TiO₂ anatase, (100) film at +0.5% biaxial strain, space group Imma, the ideal anatase cell's axes by LDA (remark: the same calculation in PBEsol on the r2SCAN+rVV10 structure missed its lab check) → ion-clamped dielectric constant in the a direction 6.95, high-frequency relative permittivity ε∞ in the b direction 6.84, ε^∞_cc 6.29
wurtzite GaN with Mg on 12.5% of the cation sites and Ge on 12.5% of the cation sites, stress-free, one quasi-random Ga36Mg6Ge6N48 cell by r2SCAN (remark: not checked against measurements) → √(C33^D/ρ) 8.00 km s⁻¹
NiCl₂* + Si* → NiCl* + SiCl* on Si-terminated NiSi₂(111) by harmonic transition-state theory on RPBE//rev-vdW-DF2 (remark: the path may rise further; the barrier may be too low, as DFT didn't follow the whole path; only an estimate, as no saddle converged) → log10 of the reverse rate constant in s⁻¹ at 300 °C, per site at unit coverages 7.2
amorphous oxide with a metal composition of In:Ga:Zn = 2:1:1, In atom (bonded to 5 O at 2.05 to 2.40 Å), melt-quench model no. 7, without defects by r2SCAN (remark: such values missed their lab check, which had only other elements; a learned potential made the glass) → ¹¹⁵In NQCC (C_Q) -240 MHz, quadrupole asymmetry parameter η 0.31
bond scission step SiCl₂OC(CH₃)(CHC(CH₃)(O))* → SiClOC(CH₃)(CHC(CH₃)(O))* + Cl* on the Ru/Si termination of CsCl-type RuSi(110) by harmonic transition-state theory on optB88-vdW//rev-vdW-DF2 (remark: the same calculation in rev-vdW-DF2 missed its lab check on barriers; the saddle has no imaginary mode on a rigid slab) → log10(kf/s⁻¹) at 200 °C 6.0, log10(kf/s⁻¹) at 300 °C 7.3, log10(kf/s⁻¹) at 400 °C 8.1, log10 of the reverse rate constant in s⁻¹ at 300 °C, per site at unit coverages 11.7
monoclinic P21/c ZrO₂ with 12.5% cation-site Ga doping and 3.12% of O sites vacant for charge compensation, polar-phase (001) in-plane lattice, ε∥ = -2%, this phase in its lowest-energy epitaxial orientation, single quasirandom Zr₂₈Ga₄O₆₂ supercell by LDA (remark: not checked against measurements) → ⟨ε^S⟩, static relative permittivity 18.8, static ε^S33 in the film frame, long axis along the normal and twofold axis in the plane 16.7, tr(ε∞)/3 5.22, lowest principal low-frequency permittivity at constant strain, electronic plus ionic 16.5, middle principal static relative permittivity at fixed strain 19.3, maximum principal static dielectric constant, strain-clamped 20.7
scandium silicide (ScSi) (No. 63), Si_Sc-V_Sc pair by PBEsol (remark: the same calculation in r2SCAN missed its lab check on diffusion in compounds; its lowest form is 2 × Sc vacancy plus Si interstitial; a lower path may exist) → Em (∥ a) 1.76 eV, diffusion activation energy Q along the a axis, defect formation plus migration, stoichiometric composition at 300 °C 6.44 eV, migration barrier along the a axis relative to the lowest metastable state on the path 1.69 eV, transition-state energy for migration along the a axis, referenced to the unreconstructed defect 1.76 eV, activation energy for migration along [010] 1.98 eV, Qb (formation plus migration), stoichiometric composition at 300 °C 6.66 eV
atomic F adsorbed on Ir(211) by rev-vdW-DF2 (remark: this method missed its lab check) → adsorbate binding energy (negative = attractive) -4.25 eV, reaction energy of formation from gaseous HF and gaseous H₂ -0.36 eV
zinc indium gallium oxide (ZnInGaO₄) (No. 160), germanium on the indium site, ordered structure, +1 charge state, defect concentration 1×10²⁰ cm⁻³, electron-phonon scattering neglected by r2SCAN + T-matrix and Boltzmann transport (remark: this method missed its lab check on dopants that give free carriers; the real, disordered material conducts heat much less well) → average phonon-defect scattering rate at 0.5 THz due to the mass difference only 0.0021 ns⁻¹, average phonon-defect scattering rate at 1 THz due to the mass difference only 0.031 ns⁻¹, average phonon-defect scattering rate at 1.5 THz due to the mass difference only 0.17 ns⁻¹, average phonon-defect scattering rate at 2 THz due to the mass difference only 0.44 ns⁻¹, average phonon-defect scattering rate at 3 THz due to the mass difference only 12 ns⁻¹, average phonon-defect scattering rate at 4 THz due to the mass difference only 9.8 ns⁻¹
rutile TiO2 with 2 Y for Ti and 1 O vacancy in 8 formula units, lowest arrangement found, (110) film clamped to the lattice of SnO2, space group Imm2 by DD-PBE0 on r2SCAN+rVV10 geometries (remark: not checked against measurements; for one orientation of the dopants) → calculated band-gap energy 4.2 eV
gas-phase reaction Ge(NEtMe)2 → Ge(NHMe)(NEtMe) + C2H4 by transition-state theory on PBE0-D3(BJ) (remark: not checked against measurements) → log10 of the HPL rate constant k∞ in s⁻¹ at 200 °C -17.1, log10 of the HPL rate constant k∞ in s⁻¹ at 300 °C -11.7, log10 of the HPL rate constant k∞ in s⁻¹ at 400 °C -7.9
dried amorphous SiO₂ with strained, exposed Si sites, 1.4 free OH/nm² and adsorbed CF₃COOH, intact molecule, surface coverage 0.69 nm^-2 by HSE06-D3//r2SCAN+rVV10 (remark: the same calculation in r2SCAN+rVV10 missed its lab check; one small patch, and a learned potential made the glass; the surface is metastable, as it has a lower form; at best metastable, as a reacted form is lower in r2SCAN+rVV10) → electronic adsorption energy ΔE_ads, exothermic negative -0.92 eV
antipolar orthorhombic (Pbca) HfO2 with Mg on 3.12% of the cation sites and compensating vacancies on 1.56% of the O sites, stress-free, one quasi-random Hf31MgO63 cell by r2SCAN+rVV10 → average Bader charge per Mg atom 1.77 e, average Bader charge per Hf atom 2.73 e, average Bader charge per O atom -1.37 e
NSi₂H₆ neutral loss (GaCl₂(NSi₂H₆)⁻ → GaCl₂⁻, gas phase) by ωB97M-V//ωB97X-D3(BJ) (remark: not checked against measurements) → ΔE of dissociation at 0 K 2.48 eV
reaction 20 Mo(s) + Mo(PF3)6(g) → 6 Mo3P(s) + 3 MoF6(g) by r2SCAN+rVV10//rev-vdW-DF2 (remark: this method missed its lab check, putting depositions too far uphill) → electronic energy of reaction -1.53 eV, reaction free energy at 200 °C with each gas at 1 bar -3.32 eV, reaction free energy at 300 °C with each gas at 1 bar -3.62 eV, reaction free energy at 400 °C with each gas at 1 bar -3.93 eV
gaseous InMe(SiMe3), name: methyl(trimethylsilyl)indium by ωB97X-D3(BJ) → zero-point energy correction 3.987 eV
gaseous HfEt(NMe2), name: (dimethylamido)(ethyl)hafnium by B2GP-PLYP-D3(BJ)//ωB97X-D3(BJ) (remark: not checked against measurements; more diffuse functions might bind the anion more) → anion vertical detachment energy 0.17 eV
3C-SiC, boron on the silicon site, 3C polytype, charge 0, spin 1/2, about C3v symmetry, nucleus: C with 1 B at 1.65 Å and 3 Si at 1.91 Å, 3.12 Å from the atom with the most spin, mean of 3 alike by PBEsol on HSE06 geometries → isotropic ¹³C hyperfine coupling constant 6.04 MHz, dipolar ¹³C hyperfine coupling constant T (A∥ = a_iso + 2T) 3.99 MHz, site spin magnetisation (Voronoi-cell integration) 0.036 electrons
interstitial C at the asymmetric 52.2° grain boundary (3 -4 0)/(2 -11 10) (Σ75) in bcc W, site ranked 2 of 135 from the most stable by a learned potential, 0.66 solute atoms per nm² by RPBE (remark: not checked against measurements) → solute segregation energy with respect to the most stable solute site in bulk W (negative for attraction) -2.50 eV
monoclinic As2Se3 (P21/c), N on Se's site, on the 4e site with 2 As neighbours at a mean 2.41 Å, with the pure elements as reservoirs by rev-vdW-DF2 with HSE06 band edges (remark: not checked against measurements) → formation energy (EF = Eg/2) 1.68 eV, defect charge state q (EF at midgap) -1 e
CH₃CH₂O* on Co(0001) by RPBE//rev-vdW-DF2 (remark: the same calculation in rev-vdW-DF2 missed its lab check) → formation energy taking CH₄(g), H₂O(g) and H₂(g) as reference states 1.83 eV
Al₂Y intermetallic (No. 227), Y_Al–Al_i complex, most stable of the geometries considered by RPBE + dilute-defect thermodynamics (remark: not checked against measurements) → effective formation energy at 300 °C in the stoichiometric crystal 4.54 eV, Arrhenius formation energy at 300 °C in Al-rich material (0.2 at.% excess Al) 5.61 eV, Arrhenius formation energy at 300 °C in Y-rich material (0.2 at.% excess Y) 3.37 eV
neutral Ga atom interacting with a neutral Ag atom in vacuum, lowest-energy state found, with respect to the isolated atoms by scalar-relativistic Hartree-Fock (remark: not checked against measurements) → pair interaction energy at an interatomic distance of 0.3 Å 9076.6 eV, pair interaction energy at an interatomic distance of 0.35 Å 6068.2 eV, pair interaction energy at an interatomic distance of 0.4 Å 4235.4 eV, pair interaction energy at an interatomic distance of 0.45 Å 3062.0 eV, pair interaction energy at an interatomic distance of 0.5 Å 2184.1 eV, pair interaction energy at an interatomic distance of 0.6 Å 1156.7 eV
Ge (No. 227), primary Ge recoil, PKA coordinated by 4 Ge, 144-atom supercell, 0 K, recoil direction [-1 -0.52 -0.09], 43° from the direction to a bonded neighbor, impact parameter 1.2 Å with the Ge atom 3.8 Å ahead, single trajectory, PKA energy 17.2 eV by HSE06 on r2SCAN geometries (remark: not checked against measurements) → stored defect energy after relaxation 6.32 eV